Relaxed structures from a DFT study of these cases:
- the reaction Sc* + PEt3(g) → Sc(PEt3)* at a top Sc atom (originally bonded to 5 F) on ScF3(100) at its fivefold site
- the reaction Sc(PEt3)* + 3 F* → Sc vacancy + ScF3(PEt3)(g) at a top Sc atom (originally bonded to 5 F) on ScF3(100) at its fivefold site
- the reaction Sc* + 3 F* → Sc vacancy + ScF3(g) at a top Sc atom (originally bonded to 5 F) on ScF3(100) at its fivefold site
- the reaction Sc* + 3 F* + PEt3(g) → Sc vacancy + ScF3(PEt3)(g) at a top Sc atom (originally bonded to 5 F) on ScF3(100) at its fivefold site
- the etch reaction ScF3(s) + PEt3(g) → ScF3(PEt3)(g) of bulk ScF3 (Pm-3m)
- a top Sc atom (originally bonded to 5 F) carrying 1 PEt3 on ScF3(100) at its fivefold site

They can include metastable forms and reference structures, such as a clean host or a free molecule. Learned potentials proposed many of the starting structures, and made any amorphous part.

A slab (C6F90H15PSc30), relaxed in r2SCAN+rVV10 with the first 35 atoms held:
142
Lattice="12.7155 0 0 0 12.7155 0 0 0 32.5" pbc="T T F"
F 8.837 1.39 6.002
F 1.21 3.934 6.002
F 6.298 6.477 6
F 11.379 9.02 6.001
F 3.749 11.561 6.002
Sc 8.912 1.263 7.825
Sc 1.282 3.806 7.824
Sc 6.368 6.349 7.822
Sc 11.455 8.892 7.823
Sc 3.825 11.435 7.824
F 10.866 0.598 7.906
F 0.639 1.844 7.917
F 3.237 3.141 7.907
F 5.725 4.387 7.915
F 8.323 5.684 7.906
F 10.812 6.931 7.918
F 0.694 8.227 7.903
F 3.183 9.474 7.919
F 5.78 10.771 7.904
F 8.268 12.017 7.918
F 4.487 0.663 8.087
F 6.963 1.904 8.101
F 9.573 3.205 8.089
F 12.049 4.447 8.099
F 1.943 5.748 8.091
F 4.419 6.989 8.096
F 7.029 8.292 8.088
F 9.506 9.533 8.1
F 12.117 10.835 8.087
F 1.877 12.076 8.102
Sc 0.005 0.001 8.293
Sc 5.091 2.544 8.293
Sc 10.177 5.087 8.293
Sc 2.548 7.63 8.292
Sc 7.634 10.173 8.293
F 8.958 1.178 10.026
F 1.344 3.694 9.969
F 6.437 6.224 9.964
F 11.532 8.783 9.962
F 3.887 11.312 9.969
F 12.662 0.138 10.208
F 5.021 2.688 10.206
F 10.076 5.218 10.206
F 2.461 7.773 10.207
F 7.557 10.303 10.206
Sc 1.27 3.808 11.92
Sc 6.361 6.345 11.914
Sc 11.456 8.894 11.912
Sc 3.828 11.432 11.92
F 4.408 0.65 11.97
Sc 8.907 1.261 12.018
F 12.056 4.4 11.963
F 1.865 5.738 12.003
F 4.429 6.941 11.956
F 6.958 8.271 11.984
F 9.524 9.48 11.981
F 12.053 10.822 11.992
F 1.899 12.023 12.003
F 6.967 1.857 12.052
F 9.495 3.201 12.062
F 10.837 0.672 12.211
F 0.697 1.891 12.201
F 3.184 3.228 12.196
F 5.77 4.433 12.204
F 8.273 5.767 12.227
F 10.866 6.982 12.166
F 0.653 8.304 12.218
F 3.234 9.52 12.212
F 5.739 10.837 12.195
F 8.319 12.047 12.207
Sc 5.084 2.533 12.26
Sc 10.176 5.082 12.262
Sc 2.552 7.619 12.268
Sc 7.64 10.157 12.264
Sc 0.011 12.708 12.267
F 1.156 3.954 13.987
F 6.231 6.503 13.971
F 11.369 9.037 13.972
F 3.794 11.586 13.986
F 8.86 1.339 14.066
F 5.056 2.411 14.216
F 10.292 5.042 14.216
F 2.636 7.49 14.226
F 7.678 10.015 14.221
F 0.091 12.593 14.225
Sc 1.249 3.823 15.898
Sc 6.342 6.348 15.877
Sc 11.459 8.905 15.881
Sc 3.831 11.435 15.897
F 10.813 0.624 16.144
Sc 8.9 1.262 16.092
F 3.112 3.179 16.083
F 5.739 4.468 16.078
F 8.217 5.725 16.064
F 10.862 7.03 16.106
F 0.616 8.268 16.075
F 3.232 9.551 16.104
F 8.281 12.061 16.138
F 0.657 1.942 16.155
F 6.983 1.882 16.208
F 9.54 3.173 16.199
F 6.973 8.187 16.238
F 5.697 10.803 16.163
F 1.974 12.025 16.233
F 4.43 0.565 16.324
Sc 5.062 2.532 16.332
F 12.124 4.426 16.332
Sc 10.17 5.098 16.335
F 1.894 5.66 16.291
F 4.499 6.936 16.326
F 9.603 9.486 16.26
F 12.084 10.741 16.274
Sc 2.552 7.616 16.369
Sc 7.647 10.136 16.352
Sc 0.021 12.697 16.354
H 11.522 2.508 18.222
F 4.961 2.731 18.168
F 10.051 5.287 18.17
F 2.457 7.759 18.195
F 7.627 10.1 18.195
H 6.338 12.604 18.216
F 0.074 12.707 18.196
P 8.831 1.394 18.863
H 7.05 2.977 18.93
H 8.62 3.767 18.934
C 6.43 0.007 19.299
C 11.374 2.499 19.305
C 8.041 2.96 19.39
H 10.914 0.399 19.477
H 8.391 11.843 19.48
H 5.885 0.909 19.577
H 10.974 3.472 19.589
C 7.895 0.072 19.714
C 10.45 1.358 19.715
H 12.353 2.372 19.769
H 5.948 11.863 19.765
H 7.99 0.229 20.793
H 10.268 1.37 20.794
C 7.93 3.172 20.897
H 7.451 4.13 21.102
H 7.327 2.397 21.372
H 8.909 3.186 21.378

A slab (C6F90H15PSc30), relaxed in r2SCAN+rVV10 with the first 35 atoms held:
142
Lattice="12.7155 0 0 0 12.7155 0 0 0 32.5" pbc="T T F"
F 8.837 1.39 6.002
F 1.21 3.934 6.002
F 6.298 6.477 6
F 11.379 9.02 6.001
F 3.749 11.561 6.002
Sc 8.912 1.263 7.825
Sc 1.282 3.806 7.824
Sc 6.368 6.349 7.822
Sc 11.455 8.892 7.823
Sc 3.825 11.435 7.824
F 10.866 0.598 7.906
F 0.639 1.844 7.917
F 3.237 3.141 7.907
F 5.725 4.387 7.915
F 8.323 5.684 7.906
F 10.812 6.931 7.918
F 0.694 8.227 7.903
F 3.183 9.474 7.919
F 5.78 10.771 7.904
F 8.268 12.017 7.918
F 4.487 0.663 8.087
F 6.963 1.904 8.101
F 9.573 3.205 8.089
F 12.049 4.447 8.099
F 1.943 5.748 8.091
F 4.419 6.989 8.096
F 7.029 8.292 8.088
F 9.506 9.533 8.1
F 12.117 10.835 8.087
F 1.877 12.076 8.102
Sc 0.005 0.001 8.293
Sc 5.091 2.544 8.293
Sc 10.177 5.087 8.293
Sc 2.548 7.63 8.292
Sc 7.634 10.173 8.293
F 8.97 1.168 10.015
F 1.346 3.688 9.97
F 6.437 6.215 9.964
F 11.536 8.778 9.967
F 3.907 11.304 9.969
F 12.642 0.151 10.205
F 5.017 2.693 10.207
F 10.082 5.225 10.206
F 2.455 7.782 10.207
F 7.537 10.315 10.204
Sc 1.276 3.807 11.921
Sc 6.362 6.344 11.913
Sc 11.454 8.894 11.918
Sc 3.828 11.434 11.918
F 1.902 12.035 11.942
F 4.426 0.644 11.969
Sc 8.911 1.258 12.003
F 6.975 1.868 12.022
F 9.513 3.195 12.043
F 12.065 4.41 11.965
F 1.878 5.736 11.991
F 4.432 6.949 11.951
F 6.966 8.268 11.96
F 9.525 9.489 11.956
F 12.063 10.817 11.986
F 10.837 0.657 12.231
F 0.689 1.895 12.215
F 3.185 3.214 12.203
F 5.763 4.437 12.218
F 8.271 5.754 12.23
F 10.857 6.985 12.178
F 0.647 8.296 12.235
F 3.226 9.525 12.216
F 5.731 10.828 12.237
F 8.31 12.047 12.205
Sc 5.091 2.531 12.266
Sc 10.179 5.079 12.262
Sc 2.552 7.621 12.266
Sc 7.638 10.154 12.258
Sc 0.017 12.705 12.259
F 8.831 1.359 14.036
F 1.176 3.978 13.987
F 6.235 6.53 13.968
F 11.335 9.056 13.984
F 3.716 11.623 13.982
F 5.077 2.394 14.223
F 10.304 5.032 14.217
F 2.639 7.492 14.223
F 7.714 9.964 14.21
F 0.165 12.535 14.209
Sc 1.262 3.826 15.897
Sc 6.343 6.35 15.872
Sc 11.446 8.909 15.894
Sc 3.822 11.449 15.889
F 10.836 0.608 15.974
F 5.746 4.468 16.047
F 8.223 5.729 16.045
Sc 8.92 1.242 16.055
F 0.679 1.934 16.079
F 3.126 3.184 16.122
F 10.861 7.03 16.132
F 0.609 8.278 16.061
F 3.23 9.562 16.098
F 5.693 10.809 16.052
F 8.291 12.042 16.065
F 7.011 1.866 16.247
F 9.545 3.156 16.193
F 4.437 0.567 16.348
Sc 10.168 5.086 16.337
F 1.893 5.67 16.286
F 4.498 6.94 16.322
F 6.979 8.183 16.258
F 9.595 9.487 16.333
Sc 7.631 10.138 16.33
F 12.081 10.743 16.318
F 1.972 12.024 16.314
Sc 0.023 12.706 16.322
Sc 5.088 2.532 16.35
F 12.131 4.409 16.352
Sc 2.55 7.626 16.362
F 12.663 0.154 18.165
F 5.044 2.759 18.179
F 10.021 5.222 18.172
F 2.44 7.773 18.186
F 7.473 10.189 18.169
H 6.416 0.216 18.373
H 10.572 3.059 18.663
P 9.2 1.092 18.791
H 10.641 11.925 18.848
H 8.965 11.453 19.103
H 7.279 2.423 19.326
C 6.579 0.382 19.441
H 11.403 1.712 19.416
C 10.467 2.277 19.415
C 9.733 12.166 19.406
C 7.639 1.454 19.681
H 5.629 0.696 19.873
H 6.865 12.14 19.876
H 7.845 1.56 20.749
H 9.307 3.555 20.736
C 10.202 2.934 20.767
C 10.001 12.074 20.905
H 11.039 3.586 21.023
H 10.832 0 21.202
H 10.264 11.05 21.175
H 9.126 12.354 21.494
H 10.086 2.205 21.569

A slab (C6F90H15PSc30), relaxed in r2SCAN+rVV10 with the first 35 atoms held:
142
Lattice="12.7155 0 0 0 12.7155 0 0 0 32.5" pbc="T T F"
F 8.837 1.39 6.002
F 1.21 3.934 6.002
F 6.298 6.477 6
F 11.379 9.02 6.001
F 3.749 11.561 6.002
Sc 8.912 1.263 7.825
Sc 1.282 3.806 7.824
Sc 6.368 6.349 7.822
Sc 11.455 8.892 7.823
Sc 3.825 11.435 7.824
F 10.866 0.598 7.906
F 0.639 1.844 7.917
F 3.237 3.141 7.907
F 5.725 4.387 7.915
F 8.323 5.684 7.906
F 10.812 6.931 7.918
F 0.694 8.227 7.903
F 3.183 9.474 7.919
F 5.78 10.771 7.904
F 8.268 12.017 7.918
F 4.487 0.663 8.087
F 6.963 1.904 8.101
F 9.573 3.205 8.089
F 12.049 4.447 8.099
F 1.943 5.748 8.091
F 4.419 6.989 8.096
F 7.029 8.292 8.088
F 9.506 9.533 8.1
F 12.117 10.835 8.087
F 1.877 12.076 8.102
Sc 0.005 0.001 8.293
Sc 5.091 2.544 8.293
Sc 10.177 5.087 8.293
Sc 2.548 7.63 8.292
Sc 7.634 10.173 8.293
F 8.957 1.189 10.02
F 1.328 3.698 9.965
F 6.422 6.235 9.969
F 11.524 8.801 9.965
F 3.874 11.315 9.971
F 12.67 0.122 10.211
F 5.03 2.686 10.204
F 10.095 5.195 10.208
F 2.482 7.77 10.209
F 7.568 10.287 10.207
Sc 1.272 3.811 11.915
Sc 6.362 6.347 11.92
Sc 11.455 8.897 11.917
Sc 3.825 11.434 11.923
F 4.42 0.646 11.973
Sc 8.906 1.265 12.011
F 12.062 4.415 12.007
F 1.876 5.738 11.993
F 4.438 6.958 12.001
F 6.97 8.269 12.003
F 9.529 9.497 12.015
F 12.062 10.82 12.023
F 1.902 12.039 12.029
F 6.972 1.875 12.056
F 9.511 3.2 12.087
F 10.855 6.988 12.137
F 10.832 0.664 12.192
F 0.683 1.899 12.197
F 3.181 3.217 12.164
F 5.755 4.44 12.203
F 8.271 5.755 12.19
F 0.651 8.297 12.2
F 3.218 9.526 12.218
F 5.732 10.827 12.174
F 8.303 12.054 12.188
Sc 5.083 2.536 12.259
Sc 10.175 5.089 12.269
Sc 2.55 7.622 12.272
Sc 7.636 10.163 12.27
Sc 0.008 12.713 12.274
F 1.209 3.948 13.98
F 6.302 6.473 13.989
F 11.391 8.982 13.983
F 3.818 11.576 13.991
F 8.866 1.316 14.052
F 5.027 2.427 14.212
F 10.239 5.133 14.23
F 2.612 7.488 14.231
F 7.641 10.05 14.229
F 0.066 12.618 14.236
Sc 1.255 3.823 15.892
Sc 6.349 6.352 15.901
Sc 11.455 8.906 15.897
Sc 3.823 11.435 15.904
Sc 8.888 1.278 16.077
F 3.112 3.175 16.093
F 9.535 3.188 16.117
F 5.735 4.474 16.096
F 0.609 8.256 16.098
F 3.215 9.553 16.098
F 10.796 0.627 16.186
F 6.969 1.895 16.151
F 0.647 1.951 16.171
F 12.124 4.44 16.238
F 8.212 5.737 16.227
F 10.833 7.051 16.224
F 6.969 8.2 16.244
F 9.596 9.51 16.206
F 5.681 10.799 16.222
F 1.965 12.033 16.225
F 8.263 12.08 16.154
F 4.427 0.565 16.318
Sc 5.054 2.531 16.33
F 1.9 5.655 16.31
F 4.501 6.944 16.311
F 12.085 10.743 16.284
Sc 10.175 5.096 16.357
Sc 2.549 7.615 16.374
Sc 7.644 10.151 16.365
Sc 0.009 12.707 16.368
F 0.081 0.008 18.209
F 4.956 2.706 18.169
F 10.225 5.067 18.206
F 2.482 7.761 18.201
F 7.706 10.106 18.207
H 6.503 12.519 18.167
H 7.128 3.299 18.566
P 8.783 1.583 18.815
H 10.993 2.437 18.875
C 6.524 0.001 19.241
H 8.652 3.921 19.177
H 10.957 0.753 19.324
C 7.912 3.127 19.305
H 5.891 0.868 19.425
C 10.471 1.714 19.511
H 8.55 12.036 19.55
C 7.957 0.223 19.72
H 6.093 11.849 19.742
C 7.294 3.166 20.701
H 7.98 0.437 20.792
H 6.477 2.451 20.797
H 6.877 4.157 20.887
C 10.609 2.119 20.975
H 10.26 3.139 21.139
H 11.659 2.078 21.27
H 8.021 2.96 21.486
H 10.055 1.453 21.638

A molecule (C6F3H15PSc), relaxed in r2SCAN+rVV10:
26
C6F3H15PSc
Sc 0.3 -2.528 1.615
F 0.613 -3.637 0.145
F -1.395 -2.585 2.39
F 1.744 -2.113 2.723
P -0.029 -0.163 0.304
C -1.809 0.243 0.123
C -2.14 1.506 -0.663
C 0.716 1.294 1.128
C 2.206 1.11 1.407
C 0.656 -0.132 -1.394
C 0.017 -1.182 -2.3
H -2.281 -0.634 -0.327
H -2.203 0.292 1.142
H -1.773 1.45 -1.689
H -3.221 1.648 -0.71
H -1.713 2.396 -0.2
H 0.538 2.181 0.513
H 0.168 1.435 2.065
H 2.599 1.975 1.943
H 2.776 1.013 0.482
H 2.387 0.221 2.013
H 0.544 0.876 -1.805
H 1.728 -0.32 -1.299
H -1.046 -0.986 -2.451
H 0.494 -1.178 -3.281
H 0.123 -2.182 -1.876

A molecule (C6F3H15PSc), relaxed in r2SCAN+rVV10:
26
C6F3H15PSc
Sc 0.182 2.518 2.025
F 1.96 2.29 2.547
F -1.155 2.231 3.292
F -0.156 3.744 0.658
P -0.127 0.289 0.495
C -1.149 -1.014 1.283
C -1.498 -2.248 0.458
C -0.921 0.715 -1.112
C -0.647 -0.201 -2.302
C 1.464 -0.512 0.074
C 2.477 0.498 -0.465
H -2.054 -0.511 1.634
H -0.601 -1.293 2.189
H -2.032 -2.972 1.075
H -2.145 -1.995 -0.382
H -0.608 -2.742 0.065
H -1.993 0.775 -0.899
H -0.611 1.738 -1.338
H -0.94 -1.232 -2.112
H -1.202 0.149 -3.173
H 0.41 -0.2 -2.569
H 1.294 -1.324 -0.638
H 1.835 -0.962 0.998
H 2.708 1.252 0.288
H 2.103 1.01 -1.354
H 3.406 -0.003 -0.738
